According to PBE0-D3(BJ)//ωB97X-D3(BJ), the gas-phase dissociation Mo(MeCp)(CO)2(NO) → Mo(CO)2(NO) + MeCp (remark: not checked against measurements; the double hybrid and the other functionals disagree) has a bond strength (BDE, 0 K) of 4.90 eV. At the RPBE-D3//r²SCAN+rVV10 level, SiHCl₃ over fluorinated β-Ga₂O₃(010) bearing F at 2.9 nm⁻² in terminal and 8.7 nm⁻² in bridging sites (coverage 0.73 per nm², reacted: split into SiHFCl2 (with F from the surface, on Ga) and Cl (on Ga), 1 Si-Cl bond opened) (remark: not checked against measurements; the surface is metastable, as it has a lower form; other products may be lower) shows a ΔE_ads, reactive, from the gas phase (exothermic < 0) of -1.14 eV. According to HISS, a near-interface carbon interstitial in SiO₂/4H-SiC(112̄0) (0.9 Å into the amorphous SiO2 from interface 1, bonded to 1 C + 1 O at charge +2, bonded to 1 O at charge -2, Fermi level at the VBM of 4H-SiC, against graphite) (remark: one site in one model; includes a wider rearrangement of the stack; the defect moves or rebonds away from this site; not converged with the cell's size; its depth differs with its charge; not checked against measurements) has a formation energy for a defect charge of -1 of 5.40 eV and a formation energy for a defect charge of -2 of 8.43 eV. According to HSE06 on r²SCAN+rVV10 geometries, Ce-doped m-Hf₀.₂₅Zr₀.₇₅O₂ (P21/c), 6.25 cat% Ce (stress-free, one quasi-random Zr23Hf7Ce2O64 cell) (remark: not checked against measurements) has a calculated bandgap (counting any defect levels) of 4.07 eV. At the hybrid DFT (HSE06) level, W on Hf's site in monoclinic HfO2 (space group P21/c) (charge -2, spin 1, about C1 symmetry, nucleus: O with 2 Hf at 2.01 to 2.04 Å and 1 W at 2.05 Å, 2.05 Å from the atom with the most spin) (remark: this charge is never the stable one) shows a ¹⁷O A-tensor eigenvalue of smallest magnitude of -3.70 MHz, a ¹⁷O principal hyperfine coupling constant (middle by magnitude) of 4.51 MHz, a ¹⁷O principal hyperfine coupling constant (largest in magnitude) of -9.99 MHz and an A_iso^core(¹⁷O) of 3.73 MHz. According to HSE06 on r²SCAN geometries, an O atom (bonded to 2 In and 2 Zn; 3.20 Å from the defect) at an O vacancy (charge +2; the missing O was bonded to 2 Ga and 1 Zn; nearest metals Zn at 2.1 Å, Ga at 2.3 Å, Ga at 2.8 Å, Zn at 3.1 Å and In at 3.1 Å) in amorphous multicomponent oxide with In, Ga and Zn cations in a mole ratio of 2:1:2 (remark: such values missed their lab check; a learned potential made the glass) has a C_Q(¹⁷O) of -3.37 MHz. According to transition-state theory on optB88-vdW//r²SCAN+rVV10, the reaction SiH3(NiPr2) → SiH2(NiPr2)* + H* (SiH3(NiPr2) = (diisopropylamino)silane) at a full inhibitor layer of (dimethylamino)trimethylsilane (bound by SiMe3(NMe2) → SiC5H14N* + ½ H2; 2.0 per nm²), less one molecule per cell, on clean W(110) surface (1.48 nm² cell, gas at 10 Pa) (remark: not checked against measurements; with estimated vibrations) has an Arrhenius activation energy of the reaction from the adsorbed state at 250 °C of 0.05 eV, a common logarithm of the forward reaction rate coefficient (per second, from the adsorbed state) at 250 °C of 12.6, a log10 of the rate constant of the reverse reaction in s⁻¹ at 250 °C of 9.2 and a log10 of the fraction of impinging molecules that react at 250 °C of 0.0. According to r²SCAN+rVV10, tetragonal (P42/nmc) ZrO2 with Ge on 6.25% of the cation sites (clamped to the polar phase's (111) plane at 0% biaxial strain, in its own lowest orientation, one quasi-random Zr30Ge2O64 cell) (remark: this method missed its lab check) has a film energy relative to the polar orthorhombic phase (Pca2_1) film of -17.0 meV per formula unit.